Task: estimate the r2SCAN result for VAsTe (Immm).
Answer: V_zz(V) 1.73 ×10²¹ V/m², (V_xx − V_yy)/V_zz at the V site 0.76, unsigned quadrupole coupling constant (QCC) of V 2.18 MHz, highest pure quadrupole resonance frequency of vanadium 0.438 MHz, V_zz(As) 9.35 ×10²¹ V/m² and (V_xx − V_yy)/V_zz at the As site 0.01